Q: What does rev-vdW-DF2 give for the adsorbed-state dissociation Cu(P(CH3)3)* → Cu* + P(CH3)3* on θ-CuAl2(001) terminated by Al?
A: The length of the breaking Cu-P bond in the transition state is 2.78 angstrom, the absolute value of the transition-state imaginary frequency, frozen slab is 41 1/cm, the q_Bader(ads) at the TS is -1.00 e and the ZPE correction to Ea,fwd is -0.03 eV.